Calculated properties

PBE gives WMoO6 in No. 25 (biaxially strained by -2.4% in the (001) plane) a longest W–neighbour distance in the first coordination sphere of 1.889 Å and a perpendicular strain ε_⊥ along the (001) normal of 4.467 %.

r2SCAN predicts that HfWO4 in No. 4 (uniaxially strained by +1.2% along [100]) has a longest W–neighbour distance in the first coordination sphere of 2.156 Å and an average strain perpendicular to the loading direction of -0.339 %.